LAK on r²SCAN geometries run on amorphous In-Ga-Zn oxide (In:Ga:Zn = 1:3:2), Zn atom (bonded to 5 O; 2.28 Å from the defect) at an O vacancy holding one H (charge -1; as H on metal; the missing O was bonded to 2 In, 1 Ga and 1 Zn; nearest metals In at 2.0 Å, In at 2.2 Å, Ga at 2.2 Å, Zn at 2.3 Å and Ga at 3.5 Å) (remark: such values missed their lab check; a learned potential made the glass; metals trap two of the electrons, and in HSE06 such forms are almost never as stable as charge +1; the sign means little, as η is near 1) finished: quadrupole coupling C_Q of ⁶⁷Zn = -8.5 MHz
ωB97M-V//ωB97X-D3(BJ) run on the gas-phase dissociative ionization e⁻ + AlF3(PMe3) → AlF3 + PMe3⁺ + 2 e⁻ (remark: not checked against measurements) finished: thermochemical threshold energy at 0 K = 9.27 eV
transition-state theory on HSE06-D3(BJ)//r²SCAN+rVV10 run on amorphous HfO₂ with 6.7×10¹⁴ OH/cm², reaction OH* + Hhfac → hfac* + H2O (Hhfac = hexafluoroacetylacetone (enol)), lateral cell area 1.19 nm², under 10 Pa of gas (remark: r2SCAN+rVV10 missed its lab check on sticking probabilities; one patch of a glass that a learned potential made; with estimated vibrations) finished: log10 of the reaction probability per collision (250 °C) = -0.2
detailed balance with unit sticking on optB88-vdW//rev-vdW-DF2 run on SiH₃CH₂CHCH₂* on Si-terminated CoSi₂(111) (remark: the same calculation in rev-vdW-DF2 missed its lab check on binding energies) finished: log10 of the desorption rate constant in s⁻¹ (200 °C) = 12.1, log10 of the desorption rate constant in s⁻¹ (300 °C) = 13.1, log10 of the desorption rate constant in s⁻¹ (400 °C) = 13.8
r²SCAN-D4//PBE0-D3(BJ) run on the gas-phase reaction WCl5 + H2 → WHCl4 + HCl (remark: not checked against measurements; spin-orbit coupling is treated only roughly) finished: activation enthalpy at 298 K (one step, from separated reactants) = 102.6 kJ/mol
DD-PBE0 on HSE06 geometries run on Si, substitutional W atom, charge 0, spin 1, about Td symmetry, nucleus: Si with 4 Si at 2.36 Å, 4.53 Å from the atom with the most spin, mean of 12 alike (remark: the isotropic part lacks core polarization) finished: isotropic ²⁹Si hyperfine coupling a = 0.89 MHz, axial ²⁹Si hyperfine coupling b (A∥ = a + 2b) = -0.15 MHz
ωB97M-V/SMD//B3LYP-D4 run on water-induced Si–Si bond scission in the SiH₂(OH)-SiH₂OH cluster model of silicon in aqueous solution, associative mechanism, in pure water, 3 extra water molecules treated explicitly (remark: this method missed its lab check) finished: gas-phase electronic part of the Gibbs energy barrier at 25 °C = 58.1 kJ/mol, continuum solvation part of the Gibbs energy barrier at 25 °C = 1.2 kJ/mol, zero-point part of the Gibbs energy barrier at 25 °C = 3.6 kJ/mol, thermal enthalpy part of the Gibbs energy barrier at 25 °C = -3.3 kJ/mol, entropic (-TΔS) part of the Gibbs energy barrier at 25 °C = 48.1 kJ/mol
r²SCAN on r²SCAN+rVV10 geometries run on OH-terminated α-cristobalite SiO₂(101) bearing 4.9 single Si–OH groups per square nanometer, surface O atom (bonded to H and Si, and to Hf of the adsorbate; level with the adsorbate-free surface's top heavy atom) beside the adsorbed product of the step O-Hf(NEtMe)3* + H → O-Hf(NEtMe)2(NMeCHMe)* + H2 (earlier: Hf(NEtMe)4 binds at O-H and loses NEtMe as HNEtMe), adsorbate coverage of 0.61 per nm² (remark: the product may have lower forms) finished: Bader charge of O (ground state) = -1.48 e
rev-vdW-DF2 run on substitutional N impurity at a lattice site 4.4 Å beneath the (10-11) surface of Ru, N moves off-site on relaxation (remark: this method missed its lab check on pure metals) finished: substitution energy (N taken from gaseous NH3 minus 3/2 H2, Ru returned to solid Ru) = 4.07 eV
HISS run on Zn on Hf's site near the interface of amorphous HfO2 on amorphous InGaZn4O7, 1.0 Å into the amorphous HfO2 from interface 1, at a site bonded to 5 O (remark: one site in one model; a metastable level in HSE06; the same calculation in HSE06 missed its lab check) finished: transition level above valence band of amorphous InGaZn4O7 (+2/+1) = 2.00 eV, transition level above valence band of amorphous InGaZn4O7 (+1/0) = 1.62 eV, transition level above valence band of amorphous InGaZn4O7 (-1/-2) = 1.91 eV
HSE06 on r²SCAN geometries run on amorphous In-Zn-O with In:Zn = 1:2, Zn atom (neighbours O at 1.89, 1.94 and 1.98 Å; nearest metal Zn at 2.72 Å; 1.92 Å from the defect) with the most spin in its sphere at an O vacancy (charge +1; the missing O was bonded to 4 Zn; nearest metals Zn at 1.9 Å, Zn at 1.9 Å, Zn at 2.0 Å, Zn at 2.4 Å and Zn at 3.4 Å) (remark: a learned potential made the glass; it may ionize in a larger cell; this form is never the stable one in HSE06) finished: net s spin on the atom (in its PAW sphere) = 0.029 electrons, net p spin on the atom (in its PAW sphere) = 0.035 electrons, net d spin on the atom (in its PAW sphere) = 0.010 electrons
HSE06 run on oxygen vacancy near the a-Al₂O₃/a-SiO₂ interface, 5.2 Å from interface 1 in a-Al₂O₃, coordinated by 4 Al (remark: one site in one model; a metastable level; the glass itself may hold the carrier; this method missed its lab check; includes rebonding) finished: vertical level above valence band of amorphous Al2O3 (charge -1 to 0) = 3.38 eV, relaxation energy after the vertical transition (charge -1 to 0) = 1.95 eV, mass-weighted displacement ΔQ between the charge states (0/-1) = 8.7 amu^½ Å
one-shot HSE06 on r²SCAN+rVV10 orbitals and geometries run on a free-standing (110) film of 3 cation layers cut from rutile (P42/mnm) TiO2, bare (remark: this method missed its lab check; the k-mesh can miss a band edge) finished: ionisation energy (from the bulk band edge, mean of both faces) = 8.34 eV
PBEsol run on C substituting for Si at the coincidence interface of C54 TiSi2(001) with Si-terminated 3C-SiC(111), one solute atom per 0.59 nm², matched at 3:7 surface cells, rotated by 10.7°, SiC strained by 1.6% and 1%, with a the shortest axis and c the longest (remark: the same calculation in r2SCAN missed its lab check; an idealized interface, with no sites tried inside the SiC; includes a transfer of charge that parted faces wouldn't have) finished: Rice-Wang change in the work of separation per solute atom (negative if embrittling) (solute on the SiC fracture surface) = 0.83 eV
ωB97M-V//ωB97X-D3(BJ) run on gaseous SiH2Cl2, name: dichlorosilane (DCS) finished: Si 3p share of the extra electron's orbital in the relaxed anion = 46 %, Cl 3p share of the extra electron's orbital in the relaxed anion = 30 %, Si 3s share of the extra electron's orbital in the relaxed anion = 18 %, root-mean-square radius of the extra electron's orbital in the relaxed anion = 2.0 Å
ωB97M-V/SMD//B3LYP-D4 run on the aqueous cleavage of the Si-C bond of Si(OH)3-C≡CH (a cluster model of a low-k film, as made or after a plasma) by HF2⁻, 3 further explicit waters, etchant at 1 mol/L, associative path (remark: this method missed its lab check; B3LYP-D4 and ωB97M-V disagree, so the saddle may be misplaced) finished: Gibbs energy barrier at 25 °C (largest rise from the reactants or any minimum reached first) = 54.1 kJ/mol, log10 of the Eyring rate per bond in s⁻¹ (25 °C, 1 mol/L of etchant) = 3.3, log10 of the second-order Eyring rate constant per bond in L mol⁻¹ s⁻¹ (25 °C, dilute limit) = 3.3